Calculated properties

crystal	system	theory	remark	Arrhenius activation energy of molecular desorption (250 °C) [eV]	log10 of the prefactor of molecular desorption in s⁻¹ (250 °C)	log10 of the rate constant of molecular desorption in s⁻¹ (150 °C)	log10 of the rate constant of molecular desorption in s⁻¹ (250 °C)
hydroxyl-covered (-111) face of monoclinic-phase HfO2 with 2.3 singly coordinated and 2.3 bridging OH species per nm²	bis(ethylcyclopentadienyl)ruthenium adsorbed on a full inhibitor layer of (dimethylamino)trimethylsilane (bound by SiMe3(NMe2) + H* → SiC3H9* + C2H7N; 3.1 per nm²), less one molecule per cell,, 1.31 nm² cell	transition-state theory on r2SCAN+rVV10	not checked against measurements; the reference layer relaxed to a lower form; with estimated vibrations	0.59	18.2	11.2	12.5